{"formula": "AlRu2B2 (aluminum ruthenium boride)", "sg": "#127", "xc": "r²SCAN", "remark": "doubtful", "ρab (phonon-limited, 300 K) [μΩ-cm]": 282.0, "ρph(300 K) along c [μΩ-cm]": 93.20, "EPC constant λ": 1.725, "electronic mean free path ℓ at room temperature [nm]": 1.017}
{"formula": "WTi3C4 (tungsten titanium carbide)", "sg": "#139", "xc": "GGA-PBEsol", "ρab (phonon-limited, 300 K) [μΩ-cm]": 18.52, "ρph(300 K) along c [μΩ-cm]": 27.04, "EPC constant λ": 0.496, "electronic mean free path ℓ at room temperature [nm]": 6.166}